Compound & Symmetry & Case & Method & net magnetization [μ_B/atom] \\
\hline
Co5In2Ni & R3m & on the lattice of Co5Pd2Ni & WC & 0.9 \\
Sr3MnN3 & P63/m & - & GGA-PBEsol & 0.2 \\
GdCdGa & No. 194 & - & GGA-PBEsol & 2.5 \\
CaMnRuGe$_2$ & No. 119 & ↑↑↓ spin order & TM & 0.2 \\